r2SCAN-D4//ωB97X-D3(BJ) gives an intermediate in the gas-phase exchange of ligands between TaBr₅ and BH₃ to give TaHBr₄ and BH₂Br (total spin 0, having both the existing and the new bonds) (remark: not checked against measurements) a H − H(separated reactants) at 298 K of -80.1 kJ/mol.
DD-PBE0 on HSE06 geometries gives a nearest-neighbor Si_Al–V_O pair in alpha-Al₂O₃ (charge -2, spin 1/2, about C1 symmetry, nucleus: O with 4 Al at 1.87 to 1.94 Å, 3.36 Å from the atom with the most spin) (remark: the sign means little, as η is near 1) a nuclear quadrupole coupling constant of ¹⁷O of 2.29 MHz.
scalar-relativistic CCSD(T) predicts that an isolated pair of neutral He and N atoms (lowest electronic state found, relative to the separate atoms) (remark: not checked against measurements) has an E_int at R = 0.05 Å of 3042.0 eV, an E_int at R = 0.07 Å of 1970.0 eV, an E_int at R = 0.1 Å of 1209.2 eV, an E_int at R = 0.125 Å of 874.9 eV, an E_int at R = 0.15 Å of 661.7 eV and an E_int at R = 0.2 Å of 407.7 eV.
PBEsol predicts that Ir_2 adsorbed on a 2D h-BN monolayer (most stable cluster geometry obtained, surface reaction not included) (remark: the same calculation in r2SCAN+rVV10 missed its lab check) has an average adatom–adatom binding energy per atom of the cluster, isolated-adatom reference (positive = attractive) of 1.64 eV, an energy cost of splitting off one atom as an isolated adatom of 3.27 eV, an energy per metal atom referenced to the bulk phase of the metal of 5.11 eV and an average binding energy per atom of the supported cluster, free-atom reference (positive = bound) of 3.27 eV.
transition-state theory on optB88-vdW//r2SCAN+rVV10 gives MoO2Cl2 adsorbed on a full inhibitor layer of butanal (bound by butanal → C4H7O* + ½ H2; 5.6 per nm²) on bare TiN(100) (1.78 nm² cell) (remark: not checked against measurements; it binds more strongly between the inhibitors; its electronic state is in doubt; rates may be too high at low temperature; with estimated vibrations) an Arrhenius activation energy of molecular desorption at 400 °C of 0.61 eV, a log10 of the molecular desorption rate constant in s⁻¹ at 250 °C of 10.5, a log10 of the molecular desorption rate constant in s⁻¹ at 400 °C of 11.9 and a log10 of the molecular desorption rate constant in s⁻¹ at 550 °C of 12.7.
RPBE on r2SCAN geometries gives Si migration by the vacancy mechanism in ZrN (Fm-3m) (on Zr's site, paired with a vacancy of Zr) (remark: the same calculation in r2SCAN missed its lab check) a Q at fixed vacancy concentration of 3.26 eV.
r2SCAN + T-matrix and Boltzmann transport gives the point defect Fe_C in 4H-SiC (P6₃mc) (4H phase, quasicubic C site, charge-neutral, Fe displaced into an interstitial–vacancy-like configuration, defect density 1e20 cm⁻³) (remark: this method missed its lab check) an avg. phonon-defect relaxation rate 1/τ_def (f = 2 THz) of 0.71 ns⁻¹, an avg. phonon-defect relaxation rate 1/τ_def (f = 3 THz) of 6.9 ns⁻¹, an avg. phonon-defect relaxation rate 1/τ_def (f = 4 THz) of 180 ns⁻¹, an avg. phonon-defect relaxation rate 1/τ_def (f = 6 THz) of 220 ns⁻¹, an avg. phonon-defect relaxation rate 1/τ_def (f = 8 THz) of 150 ns⁻¹ and an avg. phonon-defect relaxation rate 1/τ_def (f = 12 THz) of 150 ns⁻¹.
r2SCAN+rVV10 with HSE06 band edges predicts that the point defect Cᵢ in trigonal Te (atoms exchanged with reservoirs of the pure elements) (remark: an unsure finite-size correction; a lower state may be missing; not checked against measurements) has a defect formation energy at mid-gap of 4.36 eV and a q minimizing the formation energy E_f(q) at EF = Eg/2 above the VBM of 0.00 e.